Simulation summary

When InAs (F-43m) with N on 6.25% of the As sites (1.1×10²¹ cm⁻³) (periodic array of neutral dopants, at the undoped r2SCAN+rVV10 lattice, site symmetry -43m) is calculated with r2SCAN meta-GGA (remark: not checked against measurements), the mean nearest-neighbor distance of N is 2.260 Å, the displacement of N from the lattice site is 0.00 Å and the mean nearest-neighbor distance of the replaced atom in the undoped host is 2.634 Å.